Compound  Symmetry  System  Functional  Remark  Result  measured
Ta4MoC4  I4/m  -  r2SCAN  -  cell volume per atom 12 A^3/atom  -
(100)-oriented UVC2 surface  Pnma  11.0-Å-thick slab  PBEsol  -  net magnetization 0.2 μB/atom  -
Ga4Al2N5P  R3  neutral antisite phosphorus on the aluminum sublattice (site 2 of 2), 24-atom supercell  DSH  -  computed widest DOS gap near the Fermi level E_F 1.962 eV; computed E_LUMO − E_HOMO 1.962 eV  -
orthorhombic SiSe2  Ibam  Mg substituting for Si, 1 in 12  r2SCAN+D3(BJ)  doubtful: the moment doesn't fit the electron count, so bands are partly filled on this k-mesh  computed widest DOS gap near the Fermi level E_F 1.884 eV; computed E_LUMO − E_HOMO 0.000 eV  undoped SiSe2 (phase not stated): band gap = 2.4 eV
Al5B2N7  R3m  -  PBEsol  -  G_Hill 107.8 GPa; Young's modulus (Voigt–Reuss–Hill average) 278.8 GPa; C11 360.8 GPa; C12 194.8 GPa  -
Li2Mg2BiAs  P-4m2  cadmium replacing magnesium, site fraction 1/8  WC  doubtful: it includes the strain energy of another functional's geometry  substitutional energy 0.7 eV  -
(100)-oriented Ta2NbW5 surface  I4/mmm  4.5-Å-thick slab  r2SCAN  -  D(E) averaged from about 0.2 eV below to about 0.2 eV above E_F 1.179 states/eV per atom  -
Ni2Pd4Ge3  Amm2  -  SOGGA  -  D(E) averaged from about 0.4 eV below to about 0.4 eV above E_F 0.421 states/eV per atom; energy relative to the composition-weighted average of Pd2Ge and Ni2Ge in their P-62m forms 74.89 meV atom⁻¹  -
ZrTi2PdO  I4/mcm  C substituting for O, 1 in 6  r2SCAN  -  substitutional energy 3.4 eV  -
Sr2V2O7  -  thin film exposing the (110) face, around 12 Å in thickness, indices relative to the ordered structure's axes, outermost O exchanged for S  HSE06  -  computed lowest direct bandgap 3.595 eV  -
TiRh8  -  thin film exposing the (110) face, approximately 11 Å thick, {100} in cubic notation, with platinum replacing the outermost rhodium  HSE06  -  D(E) averaged from about 0.2 eV below to about 0.2 eV above E_F 0.648 states/eV per atom  -
Fr2PdBr6  Fm-3m  -  PBEsol  -  lowest Γ-point phonon frequency excluding acoustic modes (imaginary reported as negative) 36.38 1/cm  -